DFT results

tetragonal ordered RhCoHgAl0.5Ga0.5 in P-4m2 by r²SCAN (remark: doubtful: it includes the strain energy of another functional's geometry) → enthalpy of mixing ΔH_mix from the F-43m end members RhCoHgAl and RhCoHgGa -1.258 meV per atom